Computed values

r²SCAN on r²SCAN+rVV10 geometries run on amorphous HfO2 with 6.7 F atoms/nm², intact adsorbed Mo(CO)6, coverage 0.84 per nm² (remark: one small patch, and a learned potential made the glass; the surface is metastable, as it has a lower form) finished: ΔE_vac (adsorbate-covered minus adsorbate-free surface) = -0.64 eV